Calculated properties

Crystal	Symmetry	System	Functional	Result	measured
RbLiP	I4/mmm	-	r2SCAN+rVV10	magnetic moment per atom 0.00 μB/atom	-
RaBe2N2	I4/mcm, #140	temperature: 300	Boltzmann equation in r2SCAN	average lattice thermal conductivity at 300 K from the Boltzmann transport equation with r2SCAN 10.44 W/(m K)	-
ZrTc2	Fd-3m, #227	wavelength: 633, thickness: 10	GGA-PBEsol	average 700–1350 nm optical absorption per particle volume for a small spherical nanoparticle in water 2.4 μm² per μm³; mean interband contribution to Im ε between 800 and 2500 nm 55.1	-
W3NiB3	Cmcm	-	r2SCAN meta-GGA	cell volume per atom 10.3 A^3/atom	-
Cs2HfF6	P-3m1, #164	-	r2SCAN meta-GGA	high-frequency dielectric constant 2.23; lowest optical phonon frequency ω_opt(Γ) 56 1/cm; frequency of the highest optical mode at the Γ point (LO–TO splitting included) 581 1/cm	-
3R-ZrCl2	-	-	HSE06 hybrid DFT	calculated band gap E_g 1.37 eV	-
Na2ZnS2	Ibam, #72	temperature: 300, bands: hse06, carriers: holes, doping: 19	phonons at Γ and the response to a field (r2SCAN)	low-frequency dielectric constant used as input to AMSET 10.9; polar phonon effective energy ħω_eff 33 meV	-
hexagonal Rb3Sb	P63/mmc	-	r2SCAN meta-GGA	crystallographic density D_x 3.18 g/cm³; decomposition energy (negative if stable) -58 meV per atom; cohesive energy 1.71 eV/atom	Rb3Sb (cubic): density = 3.64 g/cm³ (X-ray density)
Na2Se2	P63/mmc	-	r2SCAN+rVV10	static dielectric constant 8.0	-
Cr2B3	Cmcm, #63	without spin polarization	r2SCAN meta-GGA	heat of formation -0.33 eV/atom	-
HoAg2Al	Fm-3m, #225	-	PBEsol, Reuss's bound at 300 K	bulk modulus in the Reuss approximation at 300 K calculated with the PBEsol functional 91.7 GPa	-
LiBiO2	P2/c, #13	-	r2SCAN meta-GGA	electron density-of-states effective mass 0.95 mₑ; effective electron mass m_n* in the direction of lowest mass 0.28 mₑ; heaviest principal electron mass 2.84 mₑ; vertical energy gap from the conduction band edge to the next band up 0.17 eV; hole density-of-states effective mass 2.73 mₑ; hole effective mass in the lightest direction 1.09 mₑ	-